DFT results

When the (0 0 1) Au₃Ag₂In₂ surface in P1̄, No. 2 (slab thickness = 13.2 Å) is calculated with PBEsol, the surface energy per unit area is 0.88 J m-2.
We ran PBEsol on a neutral Sc vacancy (6-fold site) in Sc3Fe4Ge2Si2 in Immm (33-atom cell, from the pure elements) (remark: not the ground state) and found that its E_form is 3.82 eV.
We ran HSEsol on the (1 1 1) AuCu3-type UIr₃ surface (slab thickness = 6.9 Å) (remark: doubtful: it includes the strain energy of another functional's geometry) and found that its surface energy per unit area is 2.68 J m-2.
When the (10-10) surface of ScPd2Ga in P63/mmc (7.4 Å film) is calculated with r2SCAN, the D(E) averaged from about 0.2 eV below to about 0.2 eV above E_F is 0.635 states/eV per atom.
We ran PBEsol on Mg₄La₄ZnCd₃In₄ in P4̄3m, No. 215 and found that its G_H is 29.21 GPa, its isotropic Young's modulus in the Voigt–Reuss–Hill (VRH) scheme is 74.38 GPa, its ω_max(Γ) of the simulation cell is 192.7 cm^-1, its mixing enthalpy with respect to F4̄3m MgLaZnIn and F4̄3m MgLaCdIn is 0.004 meV/atom, its ν_VRH is 0.273 and its longitudinal wave speed c_L in a polycrystal is 3.845 km s⁻¹.
We ran HISS on the (1 0 0) NbNi₂Al₅ surface in I4/mmm, No. 139 (slab thickness = 3.9 Å) and found that its work function is 4.49 eV.
When Cr substituting for Mn in LiMnO4 in Cmcm (25% Cr) is calculated with r2SCAN, the cell spin magnetic moment is 1 Bohr magnetons and the maximum site-projected spin moment is 0.479 Bohr magnetons.
We ran PBEsol+DMFT on Cu2MoBr6 in R-3 and found that its calculated band-gap energy is 0.00 eV.
We ran r2SCAN on a S substitutional on As (S_As) in In₃P₂As in Pmm2, No. 25 (1 out of 4) (remark: doubtful) and found that its energy of substitution is 0.17 eV.
When the (1 0 0) FePdNi surface in I4mm, No. 107 (slab thickness = 6.5 Å) is calculated with EAM (force field), the surface energy per unit area is 1.85 J m-2.
We ran r2SCANh on Fr2Na3LiP2 in Pm (remark: doubtful: it includes the strain energy of another functional's geometry) and found that its mixing enthalpy with respect to Pmmn FrNa₂P and Pmmn FrLi₂P is 26.26 meV/atom.
When the (1 0 0) Mg₆AgAl surface in I4/mmm, No. 139 (slab thickness = 8.9 Å) is calculated with r2SCAN, the calculated band-gap energy is 0.00 eV.